{"formula": "PtCu", "sg": "P3m1", "case": "ε_biax = +0.75% in the (0001) plane", "xc": "MEAM (force field)", "V/N [A^3/atom]": 13.8}